Simulation summary

rhombohedral Al$_2$GaB$_6$ (R-3m) was studied in hybrid DFT (HSE06), where its density of states within about 0.2 eV of the Fermi level equals 0.111 states/eV per atom.